We ran HSE06 on cubic HgIn2O4 in Fd-3m (remark: or more) and found that its smallest HSE06-calculated vertical energy difference between the electron band and the next band near the CB edge is 3 eV.
We ran HSE06 on monoclinic K2Zn2O3 in P21/c (remark: or more) and found that its smallest HSE06-calculated vertical energy difference between the electron band and the next band near the CB edge is 3 eV.